Compound; Space group; System; Method; Remark; Result
Hf₃S₂Se₂Te₂; -; neutral missing tellurium atom in a sheet, 27 atoms per supercell, pure elements as reference; PBE; doubtful: it includes the strain energy of another functional's geometry; E_form 2.4 eV
rhombohedral aluminum antimonide (AlSb); R3̄m, #166; nanosheet, 2 monolayers; r2SCAN+D4; -; density of states within about 0.2 eV of the Fermi energy 0.475 states/eV per atom
cubic cesium hexachlororhenate (Cs₂ReCl₆); Fm3̄m, #225; gallium atom occupying a rhenium lattice site, 1 in every 4 substituted; vdW-DF2; -; "total magnetization of the cell 8 Bohr magnetons; largest single-site spin moment (m_max) 1.967 Bohr magnetons"
monoclinic NiCuAl; Cm, #8; (010)-oriented surface, 4.1 Å slab; PBE; -; "nearest-neighbor distance averaged over all atoms 2.445 Å; separation of the film's two opposite outermost atomic planes 2.953 Å; closest atom–atom distance 2.320 Å"
monoclinic Al₃PAs₂; Cm, #8; neutral missing aluminum atom (site 4 of 6), 36 atoms per supercell, pure elements as reference; PBE; -; E_form 4.3 eV
trigonal Zn₃STe₂; P3m1, #156; -; PET-OMat-S (machine-learned potential); -; volume 26 Å³ per atom
rhombohedral Co₃NiO₆; R3, #146; -; r2SCAN; -; magnetization M 0.1 μB/atom
trigonal Zr₆CN₅; P3̄m1, #164; neutral carbon interstitial, 36 atoms per supercell, pure elements as reference; LDA; doubtful: it includes the strain energy of another functional's geometry; E_form 3.6 eV